Q: What does DFT-r2SCAN give for a (100)-oriented Ba2ThAg2Se5 surface (C2/m, #12) (slab thickness = 12.7 Å)?
A: The valence band maximum below the vacuum level is 4.61 eV.

Task: estimate the optB88-vdW result for a (010)-oriented Sn4SeTe3 surface (P2/c, #13) (slab thickness = 8.8 Å).
Answer: valence band maximum below the vacuum level 4.38 eV

Task: estimate the DFT (LDA) result for a (010)-oriented Ca2CdAsBi surface (Cmc2_1, #36) (slab thickness = 8.1 Å).
Answer: valence band maximum below the vacuum level 3.05 eV

Task: estimate the DFT-r2SCAN result for a (10-10)-oriented ThNF surface (R-3m, #166) (slab thickness = 3.4 Å).
Answer: valence band maximum below the vacuum level 4.83 eV

Task: estimate the DFT-HSE06 result for a (010)-oriented SrN6 surface (Fddd, #70) (slab thickness = 8.6 Å).
Answer: valence band maximum below the vacuum level 6.27 eV

Task: estimate the DFT-r2SCAN result for a (010)-oriented AuGaTe3 surface (P-1, #2) (slab thickness = 12.8 Å).
Answer: valence band maximum below the vacuum level 4.70 eV

Task: estimate the PBEsol+D3 result for a (010)-oriented K2PbSeTe surface (P2_1/m, #11) (slab thickness = 13.5 Å).
Answer: valence band maximum below the vacuum level 3.99 eV

Task: estimate the BLYP+D3(BJ) result for a (11-20)-oriented CaZnSbH surface (R3m, #160) (slab thickness = 4.3 Å).
Answer: valence band maximum below the vacuum level 4.02 eV

Task: estimate the WC result for the (010) surface of KAuSe (Cmcm) (16.3 Å film).
Answer: valence band maximum below the vacuum level 4.46 eV

Task: estimate the DFT-r2SCAN result for a (110)-oriented half-Heusler HfPtPb surface (slab thickness = 4.5 Å).
Answer: valence band maximum below the vacuum level 3.91 eV

Task: estimate the DFT-r2SCAN result for a 2D sheet of Hf3Zr2S2Se8.
Answer: valence band maximum below the vacuum level 6.05 eV

Q: What does r²SCAN+rVV10 give for a 2D sheet of SnZrO3 (R-3, #148) (2-layer slab)?
A: The valence band maximum below the vacuum level is 5.28 eV.